DFT results

| formula | symmetry | case | theory | a-axis lattice constant [Å] | cell parameter along the b axis [Å] | c-axis lattice parameter [Å] | calculated density [g cm⁻³] | mean NN distance [Å] | min. Te–1NN distance [Å] |
|---|---|---|---|---|---|---|---|---|---|
| K₂SrCd₂Te₄ | C2/m | ε_biax = -2.4% in the (010) plane | DFT-HSE06 | 17.17 | 4.683 | 8.522 | 4.653 | 3.048 | 2.760 |